Calculated properties

amorphous InGaZnO4, O atom (bonded to 2 Ga and 1 Zn; 3.69 Å from the defect) at interstitial H (charge -1; as a hydroxyl; nearest metals Ga at 2.6 Å, Zn at 2.6 Å, Zn at 2.7 Å, In at 3.0 Å and Ga at 3.2 Å) / r2SCAN (remark: not checked against measurements; a learned potential made the glass; it may ionize in a larger cell; metals trap two of the electrons, and in HSE06 such forms are almost never as stable as charge +1; includes a lasting rearrangement of the glass; without the cell's charged background, about 0.2 eV higher per unit of positive charge; with the core hole its sign may differ) / O 1s XPS binding energy shift (initial-state approximation) referenced to the mean of all O sites in the defect-free film 0.20 eV / initial-state O 1s core-level binding energy shift relative to the same atom in the defect-free structure 0.12 eV